* PdPtGeSi (Pmc2_1): PW91 electronic density of states near the Fermi level (within about 0.2 eV) 0.239 states/eV per atom
* ThGe2(001) slab (Cmcm), thickness t = 9.9 Å: r2SCAN+SOC (remark: doubtful) electronic density of states near the Fermi level (within about 0.2 eV) 0.477 states/eV per atom
* TiHfSi4(110) slab (F222), thickness t = 4.3 Å: DFT (PBEsol) electronic density of states near the Fermi level (within about 0.2 eV) 0.497 states/eV per atom
* WCrB2(010) slab (Amm2), thickness t = 6.1 Å: DFT-LDA (remark: doubtful) electronic density of states near the Fermi level (within about 0.2 eV) 0.726 states/eV per atom
* NiPtSi2(110) slab (P4mm), thickness t = 6.9 Å: DFT (PBEsol) (remark: doubtful) electronic density of states near the Fermi level (within about 0.2 eV) 0.250 states/eV per atom
* Ni4W(001) slab (I4/m), thickness t = 5.3 Å: DFT (PBE) electronic density of states near the Fermi level (within about 0.2 eV) 1.105 states/eV per atom
* Fe4Ni (Fmmm), (010) surface, 5.9 Å film: DFT (PBEsol) electronic density of states near the Fermi level (within about 0.2 eV) 0.971 states/eV per atom, spin polarisation of the electronic states near the Fermi level -38.05 %, maximum local spin moment 2.728 μB
* TiHf2N3(10-10) slab (P-3m1), thickness t = 5.4 Å: DFT (PBEsol) electronic density of states near the Fermi level (within about 0.2 eV) 0.433 states/eV per atom
* Mo2P2O (R-3m): r2SCAN meta-GGA electronic density of states near the Fermi level (within about 0.2 eV) 0.511 states/eV per atom
* CoP, (001) film, roughly 11 angstroms thick: DFT (PBE) electronic density of states near the Fermi level (within about 0.2 eV) 0.407 states/eV per atom
* full-Heusler GaMnCo2: DFT (PBEsol) electronic density of states near the Fermi level (within about 0.2 eV) 0.575 states/eV per atom, mean carrier speed at the Fermi energy 1.914 10⁵ m/s, spin polarisation of the electronic states near the Fermi level 68.62 %, maximum local spin moment 2.602 μB; vs experiment: ordered moment 3 μB (L21, for Mn)
* HfTiSi2 (P21/m): DFT (PBE) electronic density of states near the Fermi level (within about 0.2 eV) 0.282 states/eV per atom